We ran RPBE on Mo replacing Ru in RuAl (ruthenium aluminide) (space group Pm-3m) (remark: not checked against measurements) and found that its ΔEf relative to the most stable Mo site (Ru-rich limit set by E_f = 0 for a native defect) is 2.57 eV, its ΔEf relative to the most stable Mo site (Al-rich limit set by E_f = 0 for a native defect) is 0.49 eV and its ΔEf relative to the most stable Mo site (midpoint chemical potentials) is 1.53 eV. We ran DFT (PBEsol) on Mo replacing Ni in NiSi (nickel monosilicide) (space group Pnma) (remark: not checked against measurements) and found that its ΔEf relative to the most stable Mo site (Ni-rich limit set by E_f = 0 for a native defect) is 0.00 eV, its ΔEf relative to the most stable Mo site (Si-rich limit set by E_f = 0 for a native defect) is 0.00 eV and its ΔEf relative to the most stable Mo site (midpoint chemical potentials) is 0.00 eV. We ran RPBE on Mo replacing Cu in CuAl₂ (copper dialuminide) (space group I4/mcm) (remark: not checked against measurements) and found that its ΔEf relative to the most stable Mo site (Cu-rich limit set by E_f = 0 for a native defect) is 0.74 eV, its ΔEf relative to the most stable Mo site (Al-rich limit set by E_f = 0 for a native defect) is 0.00 eV and its ΔEf relative to the most stable Mo site (midpoint chemical potentials) is 0.17 eV.